{"compound": "amorphous InGaZnO4", "system": "O atom (bonded to 2 In, 1 Ga and 1 Zn; 3.97 Å from the defect) at interstitial H (charge -1; as H on metal; nearest metals Zn at 1.6 Å, In at 2.1 Å, Zn at 2.8 Å, In at 3.0 Å and Ga at 3.3 Å)", "method": "r2SCAN meta-GGA", "remark": "such values missed their lab check; a learned potential made the glass; usually not the lowest form at this charge", "quadrupole coupling C_Q of ¹⁷O [MHz]": 3.28, "field-gradient asymmetry η": 0.68}